Compound, Space group, Method, Remark, Mixing energy relative to VTe2 and VSe2 in the P-3m1 structure [meV per atom]
VTeSe, "P2/m, #10", HSEsol, doubtful: it includes the strain energy of another functional's geometry, -11.47